Simulation summary

formula & symmetry & system & method & remark & result \\
\hline
gas-phase reaction e + HNCO → NH⁺ + CO + 2e & - & parent molecule: isocyanic acid & r2SCAN-D4//ωB97X-D3(BJ) & a ground state's spin is unsure & reaction threshold energy from thermochemistry at 0 K 17.69 eV \\
CaPtSi & Pnma, No. 62 & DFT-r2SCAN optimised structure, b$_{0}$ < a$_{0}$ < c$_{0}$ & LAK + Boltzmann transport with a constant relaxation time & the same calculation in r2SCAN missed its lab check on Hall coefficients for a constant mean free path; a component's sign depends on the scattering that is assumed & normal Hall coefficient at 295 K (low field along a, negative for n-type conduction) 3.64 ×10⁻¹⁰ m³/C; initial slope dρ_H/dB of the ordinary Hall resistivity for B ∥ b at 295 K (negative if electron-like) -2.10 ×10⁻¹⁰ m³/C; ordinary weak-field Hall coefficient at 295 K with the field along the c axis (negative for electron-like carriers) 1.23 ×10⁻¹⁰ m³/C; direction-averaged ordinary low-field Hall coefficient R$_{H}$ at 295 K (negative for electrons) 0.923 ×10⁻¹⁰ m³/C \\
pristine Mo(110) & - & adsorbed product of the step ZnEt* → Zn* + Et* (earlier: ZnEt2 dissociates at its bond to Et), 0.89 nm⁻² coverage & r2SCAN on r2SCAN+rVV10 geometries & the product may have lower forms & work function of the adsorbate-covered surface 3.57 eV \\
a free-standing (101) film of 8 cation layers cut from non-polar orthorhombic (Pbcn) ZrO2 & - & indexed on a 5.0 × 5.6 × 5.2 Å cell, with 2 H2O taken up on each face per 41 Å² cell & r2SCAN+rVV10 & not checked against measurements; the Pbcn crystal isn't quite a minimum; it may have no barrier to the lower form; only metastable & diagonal component of the surface stress tensor along the 5.62 Å cell edge (tension positive) 5.13 N/m; surface stress in the in-plane direction orthogonal to the 5.62 Å edge of the surface cell (positive values tensile) 1.51 N/m; absolute shear surface stress along the 5.62 Å lattice vector 1.06 N/m \\
wurtzite AlN & P63mc & interstitial O, charge 0, atom: O with 1 N at 1.47 Å and 2 Al at 1.73 to 1.83 Å, part of the defect & r2SCAN ΔSCF & such values missed their lab check & O 1s core-level binding energy shift relative to substitutional O on the N site in charge state +1 -1.26 eV; initial-state contribution to the O 1s core-level shift relative to substitutional O on the N site in charge state +1 -1.36 eV; core-hole screening contribution to the O 1s binding-energy shift with respect to substitutional O_N with charge +1 0.10 eV \\
MgO & Fm-3m & Sn on Mg's site, charge +2, no free-carrier scattering, 1e20 defects/cm³ & HSE06 (partly with r2SCAN force constants) + T-matrix and Boltzmann transport & the same calculation in r2SCAN missed its lab check on dopants that give free carriers; the defect's scattering is probably a little low & mean phonon relaxation rate due to defect scattering at 2 THz 1.6 ns⁻¹; mean phonon relaxation rate due to defect scattering at 3 THz 12 ns⁻¹; mean phonon relaxation rate due to defect scattering at 4 THz 83 ns⁻¹; mean phonon relaxation rate due to defect scattering at 6 THz 170 ns⁻¹; mean phonon relaxation rate due to defect scattering at 8 THz 94 ns⁻¹; mean phonon relaxation rate due to defect scattering at 12 THz 190 ns⁻¹ \\
wurtzite AlN co-doped with Zn (16.7% of cation sites) and Ti (16.7% of cation sites) & - & (0001) film, +3% biaxial strain, one Al$_{32}$Zn$_{8}$Ti$_{8}$N$_{48}$ SQS & GGA-PBEsol & not checked against measurements & κ$_{⊥}$ (static, perpendicular to c, fixed strain) 11.28; static k value along c at fixed strain 15.49 \\
Y$_{3}$Pd$_{2}$Si$_{3}$ & Cmcm, No. 63 & r2SCAN-relaxed structure, a < b < c & HSE06 + Boltzmann transport with a constant mean free path & not checked against measurements & transverse orbital magnetoresistance Δρ/ρ at Bλ = 100 T nm (averaged over three axes) 1.3 %; transverse orbital magnetoresistance Δρ/ρ at Bλ = 1000 T nm (averaged over three axes) 31 %; longitudinal Lorentz-force magnetoresistance Δρ/ρ$_{0}$ (three-axis mean, B × mean free path = 100 T nm) 0.57 %; longitudinal Lorentz-force magnetoresistance Δρ/ρ$_{0}$ (three-axis mean, B × mean free path = 1000 T nm) 9.7 % \\